SbOF in Aem2 by PBE -> magnetic moment 0.00 μB per atom
Cs2NaLaP2 in No. 72 by HSE06 -> calculated band gap 1.97 eV
Sc2ZrO2S2 in No. 194 by r2SCAN -> volume 14.8 Å³ per atom
CaFe2O4-type BaLa2O4 by r²SCAN+rVV10 -> volume 17.6 Å³ per atom
Nb4Au in No. 69 by r2SCAN -> formation energy -0.08 eV per atom
Cu2FeS4 in P-42m by PBE -> calculated least direct gap 0.17 eV
CuHf2PS6 in No. 146 by r²SCAN+rVV10 -> magnetic moment 0.00 μB per atom
HfVF8 in Cccm by r²SCAN+rVV10 (remark: the magnetic order is undecided) -> largest atomic moment 0.75 μB, magnetisation 0.09 T, lead of parallel spins over the best other order 0.0 meV per magnetic atom